Computed values

According to LDA on PBEsol geometries, a random distribution of Co on the Ni sublattice of NiSi (Pnma) (6% of Ni sites, equivalent to 3.1 per 100 total lattice sites) has a DOS at EF of 0.27 states/(eV atom).
At the LDA on PBEsol geometries level, randomly placed Al vacancies in RuAl (Pm-3m) (11.8 per 100 lattice sites, or 24% of the Al sites, begun with parallel moments) (remark: relaxed without spin) shows a DOS at EF of 0.87 states/(eV atom).
At the PBEsol on rescaled r2SCAN geometries level, a free-standing 2.53 nm diameter [100] nanowire of Al3Sc (Pm-3m) (120 atoms per repeat, as Al90Sc30) shows a DOS at EF of 0.353 states/(eV atom).
According to PBEsol, randomly placed Ni atoms on Mo sites in Mo (Im-3m) (12.0 per 100 lattice sites) has a DOS at EF of 0.80 states/(eV atom).
According to r2SCAN, a freestanding (110) thin film (t = 0.99 nm) of CuAl2 (I4/mcm) (atomic layers: 9, termination: Al on both faces, as-cut spacing to next Al layer: 1.35 Å, adsorbate: ordered Cl on top face, coverage: 4.9 atoms/nm²) has a density of states at the Fermi energy per conductor atom of 0.318 states/(eV atom).
At the r2SCAN on PBEsol geometries level, randomly placed Cl atoms on Si sites in TiSi2 (Fddd) (6.2 per 100 lattice sites, or 9% of the Si sites) shows a DOS at EF of 0.33 states/(eV atom).